With rev-vdW-DF2, we obtain for Ru–ring bond cleavage in Ru(cyclo[CH$_{2}$CHCHCHCHCH])(CO)$_{3}$* on Ru(0001) to give adsorbed Ru(CO)$_{3}$ and adsorbed cyclo[CH$_{2}$CHCHCHCHCH] (remark: this method missed its lab check; the saddle is mainly another motion than the bond's breaking) an activation barrier from the adsorbed reactant of 0.12 eV.